formula & case & method & deformation energy of the surface [eV] & deformation energy of the adsorbate [eV] & interaction energy of the deformed adsorbate and surface [eV] & nonlocal dispersion term of the adsorption energy [eV] & zero-point energy change on adsorption [eV] & highest harmonic wavenumber of the adsorbate [cm-1] \\
\hline
HfCl$_4$ on Cl-functionalized α-cristobalite SiO$_2$(101) (4.9 Cl per nm²) & molecular adsorption, coverage 0.61 nm⁻² & r2SCAN+rVV10 & 0.04 & 0.10 & -0.51 & -0.33 & 0.01 & 390 \\